Simulation summary

[DFT (PBEsol)] α-cristobalite SiO2(101) with a single-silanol density of 4.9 nm⁻², band of the O-H stretch of hydrogen-bonded OH bonded to Si (one mode per cell) at the reacting site after the step O-HfCl2(OH)* + H2O → O-HfCl(OH)2* + HCl (earlier: HfCl4 binds at O-H and loses Cl as HCl, then H2O replaces the grafted group's Cl with OH, releasing HCl), 1.6 nm² cell (remark: not checked against measurements; the product may have lower forms): IR band intensity per simulation cell (electric field along the surface normal) = 340 km/mol
[rev-vdW-DF2] β-Si3N4(0001) with 6.0 NH2/nm² and 6.0 NH/nm², band of the Si-N stretch of NH2 bonded to Si (mixed with the motion of the slab's own bonds; 2 modes per cell) at the reacting site after the step N-H* + RuCp2 → N-Ru(C5H5)* + CpH, 1.5 nm² cell (remark: not checked against measurements; the product may have lower forms): IR band intensity per simulation cell (electric field along the surface normal) = 8.0 km/mol
[r²SCAN+rVV10] HfO2 (amorphous, surface OH: 6.7 nm⁻²), band of the bend of OH bonded to two Hf (the 4th highest in wavenumber of 6 such; 2 modes per cell), 1.2 nm² cell (remark: not checked against measurements; one small patch, and a learned potential made the glass): IR band intensity per simulation cell (electric field along the surface normal) = 45 km/mol
[DFT (PBEsol)] pristine Si(001)(2×1), band of the wag of BH2 bonded to Si and Sn (one mode per cell) at the reacting site after the step BH3(g) → BH2* + H* (at the two atoms of one dimer (bare Si and bare Sn)), 2.4 nm² cell (remark: not checked against measurements; the product may have lower forms; rough, from few k-points): integrated IR absorption intensity per cell, summed over both in-plane polarisations = 100 km/mol